DFT results

With HSE06-D3(BJ)//r2SCAN+rVV10, we obtain for the etch step (*O)SiF3 + CF3(g) → *OCF3 + SiF3(g) (CF3• breaking the last Si-O back bond, from the O side; once the site has reacted with 1 HF) on amorphous SiO$_2$ with 4.1 F/nm² (at a site where one Si atom starts bonded to F at 1.56, F at 1.56, F at 1.57, O at 1.60 Å, 1.45 nm² cell) (remark: not checked against measurements; includes a rearrangement after desorption; one patch of a glass that a learned potential made; one site of one small amorphous model; the surface is metastable, as it has a lower form) a product desorption energy of -0.15 eV.